compound, space group, system, method, remark, result
monoclinic HfO2, P21/c, "Si on Hf's site next to interstitial Li, charge -1, atom: Li with 5 O at 1.95 to 2.23 Å, 1 Si at 2.21 Å and 4 Hf at 2.65 to 2.81 Å, part of the defect", HSE06 ΔSCF on r2SCAN geometries, "such values missed their lab check, which had only other elements", ΔEB(Li 1s) relative to Li_Hf (q = -3) -0.81 eV
wurtzite gallium nitride, -, "P–Li complex (PN–LiGa), charge -2, atom: Li with 3 N at 2.00 Å and 1 P at 2.23 Å, part of the defect", r2SCAN ΔSCF, "such values missed their lab check, which had only other elements", ΔEB(Li 1s) relative to Li_Ga (q = -2) 0.00 eV; initial-state contribution to the Li 1s core-level shift relative to substitutional Li on the Ga site in charge state -2 0.27 eV; final-state component of the Li 1s CLS (vs. Li_Ga with q = -2) -0.27 eV